HSE06 run on cubic Ba2CrSbO6 in No. 225, ε_biax = -0.75% in the (111) plane (remark: without LO-TO splitting) finished: highest-frequency Γ mode without LO–TO splitting = 777 cm⁻¹
BEEF-vdW run on Ag3SbTe4 in I-42m finished: formation energy per atom = -0.03 eV per atom
PBEsol run on orthorhombic AgInSn in No. 38 finished: lowest ω_opt(Γ) (< 0 if imaginary) = 42.46 cm⁻¹
MACE-MPA-0 (machine-learned potential) run on trigonal LaPt2PdSi2 in No. 164 finished: isotropic shear modulus μ (Hill approximation) = 38.71 GPa, Hill-averaged Young's modulus = 105.7 GPa, second-order elastic constant C11 = 222.6 GPa, second-order elastic constant C12 = 132.2 GPa, second-order elastic constant C13 = 87.25 GPa, second-order elastic constant C33 = 157.7 GPa
PBEsol run on monoclinic FrBrCl in No. 12, pressure: 4 GPa finished: low-frequency dielectric constant = 8.1
PBEsol run on monoclinic KAgCl2 in No. 12 finished: low-frequency dielectric constant = 3.5
HSE06 run on triclinic ordered Zn0.5Cd0.5SnP1.5As0.5 in No. 1, ε_biax = -1% in the (001) plane finished: lowest ω_opt(Γ) (< 0 if imaginary) = 66.81 cm⁻¹
SCAN+rVV10 run on Ga2AlBSb4 in P-42m finished: formation energy per atom = 0.08 eV per atom
revPBE0 run on Cd2HgZn3Se6 in P3m1, on the lattice of Cd2HgZn3S6 finished: theoretical energy gap = 2.34 eV
SOGGA11 run on orthorhombic ScLuTe3 in No. 36 (remark: doubtful) finished: electron effective mass m* = 0.57 m0
SevenNet-l3i5 (machine-learned potential) run on Ti2Pd3 in C2/m finished: formation energy per atom = -0.60 eV per atom
r²SCAN-L run on TaMo2CN2 in Cm (remark: doubtful: it includes the strain energy of another functional's geometry) finished: formation energy per atom = -0.64 eV per atom
PBEsol run on orthorhombic LaY3C8 in No. 71 finished: formation energy per atom = -0.18 eV per atom
r2SCAN run on monoclinic SrSiNb2O8 in No. 12 (remark: doubtful) finished: direction-averaged hole mass mh (harmonic mean) = 1.616 m0
PBEsol run on rhombohedral Na4BaAs2 in No. 166 finished: lowest ω_opt(Γ) (< 0 if imaginary) = 63.27 cm⁻¹
evGW0@r²SCAN run on tetragonal Al8NP7 in No. 115 finished: theoretical lowest direct bandgap = 1.789 eV